Simulation summary

- amorphous InGaZnO4 (cooled at 3 K/ps), Zn atom (bonded to 3 O; to 4 O without the defect; 2.18 Å from the defect) at an O vacancy (charge 0; the missing O was bonded to 1 In, 1 Ga and 2 Zn; nearest metals In at 1.5 Å, Ga at 1.8 Å, Zn at 2.2 Å, Zn at 2.7 Å and Ga at 3.5 Å): r²SCAN (remark: not checked against measurements; a learned potential made the glass; includes a lasting rearrangement of the glass; with the core hole its sign may differ) initial-state Zn 1s binding-energy shift (relative to its element's mean in the defect-free film) 0.55 eV, initial-state Zn 1s binding-energy shift (relative to the same atom without the defect) 0.50 eV
- pristine copper (111) substrate, Si atom (in C3H7Cl2Si; bonded to C and 2 Cl, and to 2 Cu of the surface) of reacted Si(nPr)Cl3 (split into C3H7Cl2Si (on Cu) and Cl (on Cu)), coverage = 1.14/nm2: r²SCAN ΔSCF on r²SCAN+rVV10 geometries (remark: not checked against measurements; other products may be lower) core-level Si 2p3/2 binding-energy shift (relative to Si bonded to C and 3 Cl in gaseous Si(nPr)Cl3, after adding the adsorbate-free surface's work function) -3.16 eV, initial-state part of the Si 2p3/2 shift (relative to Si bonded to C and 3 Cl in gaseous Si(nPr)Cl3, after adding the adsorbate-free surface's work function) -0.45 eV, final-state (screening) part of the Si 2p3/2 shift (relative to Si bonded to C and 3 Cl in gaseous Si(nPr)Cl3, after adding the adsorbate-free surface's work function) -2.71 eV
- an O vacancy in amorphous In-Ga-Zn oxide (In:Ga:Zn = 1:1:4), 156-atom sample no. 3: DD-PBE0 + transition-state theory with r²SCAN prefactors (remark: a learned potential made the glass; not checked against measurements; the highest saddle's energy is only estimated) log10 of the defect's diffusivity in cm²/s (charge +2, at 100 °C) -20.9, log10 of the defect's diffusivity in cm²/s (charge +2, at 200 °C) -16.8, log10 of the defect's diffusivity in cm²/s (charge +2, at 300 °C) -14.2, log10 of the defect's diffusivity in cm²/s (charge +2, at 400 °C) -12.3
- gaseous NbO(OMe), name: methoxooxoniobium: B2GP-PLYP-D3(BJ)//ωB97X-D3(BJ) (remark: not checked against measurements) vertical ionization energy 7.04 eV, adiabatic ionization energy 6.82 eV, vertical electron affinity 0.78 eV
- gas-phase reaction Ru(C2H5)Cp(CO)2 + Si(O)(OSiH3)3 → Ru(C2H4)Cp(CO)2 + Si(OH)(OSiH3)3, second reactant: a molecular model of a non-bridging oxygen, which is an Si-O radical; surface modeled: silica: PBE0-D3(BJ)//ωB97X-D3(BJ) (remark: not checked against measurements) reaction enthalpy at 298 K -126.4 kJ/mol
- H_i defect in amorphous In-Ga-Zn oxide, cation ratio In:Ga:Zn = 2:1:3, mean over sites, EF = E_CBM, vs. ½H2: r²SCAN (remark: a learned potential made the glass; not checked against measurements) formation energy (charge +1) -0.95 eV, formation energy (charge -1, counting only the hydride at -1) 1.34 eV
- O-covered Ru(0001) (8.9 O atoms per nm² on the terrace), etch step *RuO + *O → RuO2(g) (the Ru is an adatom, and takes O from the terrace), periodic surface cell, 1.01 nm² in area: transition-state theory on r²SCAN+rVV10 (remark: not checked against measurements; the products lie above the transition state) log10 of the rate constant of crossing the barrier in s⁻¹ (25 °C) 4.7, log10 of the rate constant of crossing the barrier in s⁻¹ (250 °C) 8.5, log10 of the rate constant of crossing the barrier in s⁻¹ (600 °C) 10.5
- 2H-WSe2, point defect Al_i: r²SCAN+rVV10 with HSE06 band edges (remark: a lower state may be missing) zero phonon line (electron capture at charge +2) 1.14 eV, relaxation energy (electron capture at charge +2) 0.02 eV, emission width at 300 K (electron capture at charge +2) 0.08 eV
- the gas-phase reaction ScCp2(CF3) → ScCp2 + CF3: a collision-limit estimate on ωB97M(2)//PBE0-D3(BJ) (remark: not checked against measurements) log10 of an upper bound on the high-pressure rate constant in s⁻¹ (200 °C) -17.9, log10 of an upper bound on the high-pressure rate constant in s⁻¹ (300 °C) -11.5, log10 of an upper bound on the high-pressure rate constant in s⁻¹ (400 °C) -7.0
- gas-phase ion-pair formation e⁻ + HfCpBr3 → HfBr3⁺ + Cp⁻ + e⁻: PBE0-D3(BJ)//ωB97X-D3(BJ) (remark: not checked against measurements) thermochemical threshold energy at 0 K 10.30 eV
- reaction of aqueous [Ag(H2O)5]⁺ with Cl⁻ yielding dissolved [AgCl(H2O)2] plus 3 H2O: r²SCAN-D4/SMD//B3LYP-D4 with no outer waters (remark: the same calculation in ωB97M-V/SMD missed its lab check; the method's mean absolute error on like measurements is 8.8 log units; a structure keeps a stray imaginary mode) log10 of the binding constant at 25 °C 13.7
- zinc-blende AlAs in F-43m, Si_Al–H_i pair, ground-state configuration in each charge state: HSE06 (remark: the pair may not be bound; not checked against measurements) transition level above the valence band top at a hydrostatic volume change of -1.5% (+2/0) 0.494 eV, transition level above the valence band top at a hydrostatic volume change of +1.5% (+2/0) 0.563 eV, transition level above the valence band top at -2% biaxial strain in the (001) plane in the most favourable orientation (+2/0) 0.421 eV, transition level above the valence band top at +2% biaxial strain in the (001) plane in the most favourable orientation (+2/0) 0.469 eV, transition level above the valence band top at -1% strain under uniaxial stress along [110] in the most favourable orientation (+2/0) 0.462 eV, transition level above the valence band top at +1% strain under uniaxial stress along [110] in the most favourable orientation (+2/0) 0.522 eV